DFT results

Compound; Space group; expt.; Method; Remark; Result
orthorhombic H2INaS; Pmma, #51; -; DFT-HSE06; -; formation energy -0.69 eV/atom
rhombohedral HgMn3Te4; R3m, #160; -; DFT (LDA); not the ground state; largest spin moment on one atom 4.610 μB
trigonal HfS3TeZr; P3m1, #156; -; DFT-HSE06; doubtful: it includes the strain energy of another functional's geometry; formation energy -1.56 eV/atom
wurtzite CdS; P63mc; band gap = 2.4 eV (greenockite); SCAN0; -; computed smallest direct gap 3.021 eV